DFT results

When MgSc2GeO6 (space group P21/c) (at 15 GPa) is calculated with DFT-PBEsol, the εs is 17. When Fe5B2Si (space group I4/mcm) (-1.6% biaxial strain in the (001) plane) is calculated with PET-OMat-S (machine-learned potential), the volume per atom is 10 Å³/atom. When TiGeSi2N4O2 (space group P1) (+2% uniaxial strain along [010]) is calculated with PET-OMAD-S (machine-learned potential), the volume per atom is 14 Å³/atom. We ran DFT-PBE on a 2D sheet of ZrSnS4 (+2% uniaxial strain in its plane, at right angles to a shortest lattice vector, other dimensions held) and found that its theoretical smallest direct gap is 0.806 eV. We ran DFT-PBEsol on Cs2AuF4 (space group I4/mmm) and found that its ΔEf is -2.0 eV atom⁻¹. When BiSb (space group F-43m) is calculated with PBE+D4, the theoretical electronic band gap is 0.0 eV. We ran rigid-ion Morse (force field) on BaSrZr2O6 (space group Amm2) (started as Amm2) (remark: doubtful) and found that its bulk modulus B is 181 GPa. We ran DFT-PBE on PtIrAgCu (space group P3m1) and found that its ΔEf is 0.1 eV atom⁻¹.